DFT results

| compound | system | theory | remark | Ru-C bond length in the transition state (breaking bond) [Å] | magnitude of the imaginary frequency at the transition state in the rigid-slab approximation [cm⁻¹] | net adsorbate charge at the transition state from Bader analysis [e] | change in forward activation energy on including zero-point energy [eV] |
|---|---|---|---|---|---|---|---|
| reaction Ru(Me-amd)2(CO)2* → Ru(Me-amd)2(CO)* + CO* on Ru(0001) precovered with 12.6 Si per nm² | 1.59 nm² cell, Me-amd: N,N'-dimethylacetamidinate | rev-vdW-DF2 | the layer has a lower arrangement that the search missed; the surface itself rearranges; the layer rearranges into a lower form than its reference; the search may have missed a lower arrangement of the layer; DFT didn't follow the whole path | 3.10 | 53 | -2.04 | -0.02 |